With r2SCAN+rVV10, we obtain for Rh$_{In}$ in cubic indium monophosphide (F$\bar{4}$3m) (remark: this charge state isn't settled) a nearest-neighbor Rh-P distance (charge state 0) of 2.29 Å, a distance of the Rh atom from the lattice site, charge 0 of 0.18 Å, a nearest-neighbor Rh-P distance (charge state -1) of 2.28 Å and a distance of the Rh atom from the lattice site, charge -1 of 0.10 Å.